[PBEsol on HSE06 geometries] monoclinic ZrO2 (space group P21/c), Tc on Zr's site, charge 0, spin 3/2, about C1 symmetry, nucleus: O with 1 Tc at 2.12 Å and 3 Zr at 2.16 to 2.29 Å, 2.12 Å from the atom with the most spin: a_iso(¹⁷O) = -2.74 MHz, axial component of the ¹⁷O hyperfine tensor, (A∥ − A_iso)/2 = 1.89 MHz, ¹⁷O nuclear quadrupole coupling e²Qq/h = -1.85 MHz, spin density integrated over the atom's Voronoi cell = 0.071 electrons